DFT results

When ordered MoSe$_{0.25}$Te$_{1.75}$ (P3m1, no. 156) ((0001) biaxial strain, ε = +1%) is calculated with PBE, the harmonic mean of the directional hole effective masses is 1.313 m₀. When scandium aluminate (R32, no. 155) (+2.4% [0001] uniaxial strain, lateral dimensions fixed) is calculated with optB88-vdW (remark: doubtful), the harmonic mean of the directional hole effective masses is 1.293 m₀. We ran GLLB-SC on Mo4S4SeTe3 (Cm) (remark: doubtful: the gap is so narrow that the bands may be inverted) and found that its harmonic mean of the directional hole effective masses is 2.208 m₀. We ran PBE on thortveitite-type indium germanate (C2/m, no. 12) (at 5 gigapascals) and found that its harmonic mean of the directional hole effective masses is 1.178 m₀. When InGaSSe (Pm, no. 6) ([100] axis strained uniaxially by -0.75%) is calculated with PBE+D3(BJ), the harmonic mean of the directional hole effective masses is 0.253 m₀, the elastic strain energy is 0.348 meV atom⁻¹ and the uniaxial stress (tension positive) is -0.546 GPa. When ZrGeSi$_{2}$O$_{8}$ (C2, no. 5) ((100) biaxial strain, ε = -3%) is calculated with PBEsol (remark: doubtful), the harmonic mean of the directional hole effective masses is 2.918 m₀. We ran PBE on ordered Sc$_{0.5}$In$_{0.5}$N (R$\bar{3}$m, no. 166) ([0001] axis strained uniaxially by +1.5%) and found that its harmonic mean of the directional hole effective masses is 0.428 m₀, its elastic strain energy is 2.640 meV atom⁻¹ and its uniaxial stress (tension positive) is 4.789 GPa. When AlB3N4 (Pmm2) (at 0.5 GPa) is calculated with LDA, the harmonic mean of the directional hole effective masses is 1.154 m₀. We ran PBEsol on BaPbZr$_{2}$O$_{6}$ (P4/mmm, no. 123) (remark: doubtful) and found that its harmonic mean of the directional hole effective masses is 1.504 m₀. When MgIn$_{2}$H$_{8}$ (P$\bar{3}$m1, no. 164) is calculated with r²SCAN+rVV10, the harmonic mean of the directional hole effective masses is 1.143 m₀. When AgAu$_{3}$O$_{2}$ (R$\bar{3}$m, no. 166) is calculated with TPSS, the harmonic mean of the directional hole effective masses is 0.352 m₀. We ran rSCAN on Pb$_{2}$HfTiO$_{6}$ (Fm$\bar{3}$m, no. 225) and found that its harmonic mean of the directional hole effective masses is 0.465 m₀. When β-NaFeO2-type magnesium silicon nitride ((010) biaxial strain, ε = +2%) is calculated with PBEsol, the harmonic mean of the directional hole effective masses is 1.443 m₀, the elastic strain energy is 7.367 meV atom⁻¹ and the direction-averaged in-plane stress σ$_{ip}$ (positive for tension) is 5.694 GPa. We ran mBJ on PbZnO$_{2}$ (P4mm, no. 99) ([110] axis strained uniaxially by +2.4%) (remark: doubtful) and found that its harmonic mean of the directional hole effective masses is 0.943 m₀. When Ca2ZrTiO6 (P4/mmm) is calculated with r²SCAN, the harmonic mean of the directional hole effective masses is 1.461 m₀. We ran PBEsol on InGaAl2O6 (R3) (remark: doubtful) and found that its harmonic mean of the directional hole effective masses is 1.647 m₀.